a (100)-oriented SnHfO₄ surface in Cmmm (10.2 Å thick film) was studied in PBEsol, where its electron affinity (EA) equals 6.1 eV.
Within PBE+D3(BJ), Sn at the Ti position (Sn_Ti) (site 2 of 2) in Ti₃LiS₆ in P-3m1 (sublattice concentration 1/9) (remark: doubtful) is found to have a D(E) averaged from about 0.4 eV below to about 0.4 eV above E_F of 0.352 states/eV per atom.